Calculated properties

In5N2Sb3 (Imm2) | vdW-DF-cx | N(E) within ~0.2 eV of EF 0.271 states/eV per atom
trigonal SrBi2O6 (P-31m, #162) | mBJ | median optical transition energy 7.963 eV
FeBi2F8 (C2/m), +1% biaxial strain in the (001) plane | r2SCAN+rVV10 | average volume per atom 14.4 Å3/atom
Ca3Mg2Cu2As4 (P-3m1) | SCAN | hole effective mass mh* harmonically averaged over directions 0.138 mₑ
orthorhombic TiV4 (Fmmm, #69) | MACE-MPA-0 (machine-learned potential) | min. optical phonon freq. at Γ (imag. as negative) 58.37 cm^-1
MnCrF6 (R-3) | r2SCAN | average volume per atom 11.9 Å3/atom
trigonal Y2Au4In3 (P-3m1, #164) | PET-OMat-S (machine-learned potential) | modulus of rigidity (Hill average) 17.33 GPa | Young's modulus E in the Hill approximation 48.21 GPa | elastic constant C11 113.3 GPa | elastic constant C12 63.28 GPa | elastic constant C13 57.15 GPa | elastic constant C33 89.42 GPa
NbSn2 (P6422) | LDA (remark: doubtful: it includes the strain energy of another functional's geometry) | ΔEf -0.16 eV atom⁻¹